Calculated properties

| compound | space group | system | theory | remark | result | experiment |
|---|---|---|---|---|---|---|
| CrTiCN | R3m | under +2% of biaxial strain in the (0001) plane | DFT (r2SCAN) | not the ground state | density of states within about 0.4 eV of the Fermi energy 0.326 states/eV per atom; spin polarization P close to the Fermi level 39.38 %; maximum atom-resolved spin moment 2.442 μB | - |
| (110)-oriented Si₂N₂O surface | Cmc2₁ | 9.4 Å film | HSE06@PBE | - | calculated Eg 5.17 eV | - |
| (100)-oriented orthorhombic NiGe surface | Pnma | 5.4 Å film | DFT (PBE) | - | surface energy γ 1.51 J/m² | - |
| In₂AlAs₃ | Imm2 | - | PET-MAD-S 1.6 (machine-learned potential) | - | atomic volume 26.4 A^3/atom | - |
| (0001)-oriented hexagonal close-packed Zr surface | - | 10.3 Å film | DFT (PBEsol) | - | surface energy γ 1.78 J/m² | Zr (α (hcp), P63/mmc): mean surface energy 1.9 J/m² |
| NaLiCl2 | P4/mmm | - | PET-OMAD-S+D3(BJ) (machine-learned potential) | - | elastic constant C44 16.83 GPa; ν (Hill average) 0.236; polycrystalline longitudinal sound velocity 5.196 km/s; polycrystalline transverse sound velocity 3.055 km/s; elastic-constant Debye temperature TD 381.6 K | - |
| ordered PtGe₀.₅Si₀.₅ | - | (100) slab, about 7 Å thick (on the ordered crystal's own axes), with Pb for the outermost Ge | DFT (PBEsol) | - | workfunction 4.48 eV | - |
| BiSbGa₂Te₆ | Pm | nanosheet, 2 layers | DFT (LDA) | doubtful | CBM depth below vacuum 4.77 eV | - |